First-principles data

PdPtCs₄C₄ in P-3m1 by HSE06@PBE → calculated lowest direct band-gap energy E_dir 2.491 eV
Mo2S3Se, sheet, +2% biaxial strain in its plane by HSE06 → calculated lowest direct band-gap energy E_dir 1.909 eV
Zr3TiO8 in P-4m2, at 10 GPa by GW (G0W0 from PBE) → calculated lowest direct band-gap energy E_dir 3.983 eV
wurtzite AlN in P63mc, +3.38% shear strain between [1-100] and [0001] by rSCAN → calculated lowest direct band-gap energy E_dir 4.612 eV; vs experiment: unstrained AlN (hexagonal, P63mc): band gap = 6.0 eV